## CeSiC2 [I-42d], (111) surface
r2SCAN meta-GGA results
surface energy γ: 1.42 J m⁻²

## CuTe5Y3 (010) surface [Cm]
r2SCAN meta-GGA results
surface energy γ: 0.61 J m⁻²

## S2ScZr (10-10) surface [P63/mmc]
r²SCAN+rVV10 results
surface energy γ: 1.40 J m⁻²

## Mn4CuGe [P4/mmm], (111) surface
r2SCAN meta-GGA results
surface energy γ: 1.36 J m⁻²

## Al3Fe3Mn2 (001) surface [Immm]
r2SCAN meta-GGA results
surface energy γ: 1.90 J m⁻²

## CsMgF3 [Pm-3m], (210) surface
r2SCAN meta-GGA results
surface energy γ: 0.43 J m⁻²

## ordered PrMn2Ge0.25Si0.75C (001) surface [Pmm2]
r2SCAN meta-GGA results
surface energy γ: 1.57 J m⁻²

## Co6MnSc4Si (01-11) surface [P-3m1]
r²SCAN+rVV10 results
surface energy γ: 2.23 J m⁻²

## Na3CdBiO [Cmcm], (041) surface
r²SCAN+rVV10 results
surface energy γ: 0.52 J m⁻²

## O7P2Sn (01-12) surface [R-3]
r2SCAN meta-GGA results
surface energy γ: 0.69 J m⁻²

## CoTiW2 (210) surface [Fm-3m]
DFT (PBEsol) results
surface energy γ: 2.81 J m⁻²

## SmTc2Si2 [I4/mmm], (105) surface
r2SCAN meta-GGA results
surface energy γ: 1.79 J m⁻²

## B12Ru3V5 (10-18) surface [P-6m2]
r2SCAN meta-GGA results
surface energy γ: 2.61 J m⁻²

## Fe9Ir5Ni2 (100) surface [P4/mmm]
r2SCAN meta-GGA results
surface energy γ: 2.14 J m⁻²

## B2CaO4 (100) surface [P21]
r2SCAN meta-GGA results
surface energy γ: 0.83 J m⁻²

## TiNb4Te2S6 [P63/mmc], (0001) surface, another cut
DFT (PBEsol) results
surface energy γ: 0.87 J m⁻²